amorphous Si2N2O, reaction Si-O + H2 → Si-H + H-O of one molecule with one Si-O bond, at one 1.64 Å bond picked for a low transition state, with the attacked Si bonded to 1 O and 3 N, and the leaving O to 2 Si at an angle of 115° to the bond
functional: r2SCAN+rVV10
remark: a learned potential made the glass
zero-point correction to the energy of the molecule beside the bond before it reacts (relative to the free gas and the empty glass): 0.12 eV

Si36N22C28H54 model of a-SiCN:H at 39 at% H, reaction Si-H + H2S → Si-SH + H2 of one molecule with one Si-H bond, cleavage of one 1.49 Å bond chosen for a low-lying transition state, between an attacked Si bonded to 1 H, 2 N and 1 C and a leaving H bonded to 1 Si
functional: r2SCAN+rVV10
remark: the glass is a bond-switching model
zero-point correction to the energy of the molecule beside the bond before it reacts (relative to the free gas and the empty glass): 0.04 eV
zero-point correction to the reaction energy (from the free gas and the empty glass, with the by-product removed to the gas): -0.11 eV

amorphous Si44N62H26 (a model of SiN:H at 20 at.% H concentration), reaction Si-H + HBr → Si-Br + H2 of one molecule with one Si-H bond, one site selected as typical, initial bond length 1.48 Å, attacked Si linked to 1 H and 3 N, leaving-group H to 1 Si
functional: r2SCAN+rVV10
remark: the glass is a bond-switching model
zero-point correction to the energy of the molecule beside the bond before it reacts (relative to the free gas and the empty glass): 0.07 eV
zero-point correction to the transition-state energy (relative to the free gas and the empty glass): 0.04 eV
zero-point correction to the reaction energy (from the free gas and the empty glass, with the by-product removed to the gas): -0.10 eV

porous OSG (SiCOH) with CH3/Si = 2/3 (Si27C18O45H54 cell), reaction Si-O + HCl → Si-Cl + H-O of one molecule with one Si-O bond, for one representative 1.62 Å Si–O bond, attacked Si coordinated by 3 O and 1 C, leaving O by 2 Si, Si–O–Si angle 150°
functional: r2SCAN+rVV10
remark: the glass is a bond-switching model
zero-point correction to the energy of the molecule beside the bond before it reacts (relative to the free gas and the empty glass): 0.05 eV
zero-point correction to the reaction energy (from the free gas and the empty glass): 0.13 eV

a-SiOₓ (x = 1.5, Si44O66 model), reaction Si-Si + NH3 → Si-NH2 + H-Si of one molecule with one Si-Si bond, one 2.42 Å bond screened for low saddle-point energy, nearest neighbours 2 O plus 2 Si for the attacked Si and 2 O plus 2 Si for the leaving Si, whose remaining bonds lie 102°, 111° and 117° from this one
functional: r2SCAN+rVV10
remark: the glass is a bond-switching model
zero-point correction to the energy of the molecule beside the bond before it reacts (relative to the free gas and the empty glass): 0.14 eV
zero-point correction to the transition-state energy (relative to the free gas and the empty glass): 0.00 eV
zero-point correction to the reaction energy (from the free gas and the empty glass): 0.03 eV

amorphous SiO2 with one OH group to six Si (modelled as Si36O75H6), reaction Si-O + NH3 → Si-NH2 + H-O of one molecule with one Si-O bond, at one 1.63 Å bond picked for a low transition state, with the attacked Si bonded to 4 O, and the leaving O to 2 Si at an angle of 138° to the bond
functional: r2SCAN+rVV10
remark: the glass is a bond-switching model
zero-point correction to the energy of the molecule beside the bond before it reacts (relative to the free gas and the empty glass): 0.13 eV
zero-point correction to the reaction energy (from the free gas and the empty glass): 0.08 eV

a-SiOₓ (x = 1.75, Si40O70 model), reaction Si-Si + HF → Si-F + H-Si of one molecule with one Si-Si bond, one 2.37 Å bond screened for low saddle-point energy, nearest neighbours 3 O plus 1 Si for the attacked Si and 3 O plus 1 Si for the leaving Si, whose remaining bonds lie 107°, 110° and 112° from this one
functional: r2SCAN+rVV10
remark: the glass is a bond-switching model
zero-point correction to the energy of the molecule beside the bond before it reacts (relative to the free gas and the empty glass): 0.07 eV
zero-point correction to the reaction energy (from the free gas and the empty glass): 0.09 eV

a-SiC:H (42 at.% H, Si40C44H60), reaction Si-Si + NH3 → Si-NH2 + H-Si of one molecule with one Si-Si bond, at a representative 2.33 Å Si–Si bond, attacked Si coordinated by 1 H, 1 C and 2 Si, leaving Si by 3 C and 1 Si at 99°, 103° and 114° to the bond
functional: r2SCAN+rVV10
remark: the glass is a bond-switching model; other bonds change too
zero-point correction to the energy of the molecule beside the bond before it reacts (relative to the free gas and the empty glass): 0.05 eV
zero-point correction to the reaction energy (from the free gas and the empty glass): 0.04 eV

vitreous Al2SiO5, reaction Al-O + H2O → Al-OH + H-O of one molecule with one Al-O bond, one representative bond, d(Al–O) = 1.81 Å, forming ∠Al–O–Al = 110° and 115°, attacked Al bound to 4 O, leaving O to 3 Al
functional: r2SCAN+rVV10
remark: a learned potential made the glass; other bonds change too
zero-point correction to the energy of the molecule beside the bond before it reacts (relative to the free gas and the empty glass): 0.14 eV

SiOCN glass (H atomic fraction 11%, model stoichiometry Si40O40N18C10H14), reaction Si-C + HF → Si-F + H-C of one molecule with one Si-C bond, local environment of one typical 1.86 Å bond: 2 O, 1 N and 1 C around the attacked Si, 2 H and 2 Si around the departing C, with angles of 109°, 110° and 112° to the bond at the latter
functional: r2SCAN+rVV10
remark: the glass is a bond-switching model
zero-point correction to the energy of the molecule beside the bond before it reacts (relative to the free gas and the empty glass): 0.09 eV
zero-point correction to the transition-state energy (relative to the free gas and the empty glass): -0.02 eV
zero-point correction to the reaction energy (from the free gas and the empty glass): 0.14 eV

amorphous Hf2Si2O5N2, reaction Si-N + H2O → Si-OH + H-N of one molecule with one Si-N bond, at one 1.78 Å bond picked for a low transition state and for a low product, with the attacked Si bonded to 3 O and 1 N, and the leaving N to 3 Si at angles of 116° and 120° to the bond
functional: r2SCAN+rVV10
remark: a learned potential made the glass
zero-point correction to the energy of the molecule beside the bond before it reacts (relative to the free gas and the empty glass): 0.10 eV
zero-point correction to the reaction energy (from the free gas and the empty glass): 0.13 eV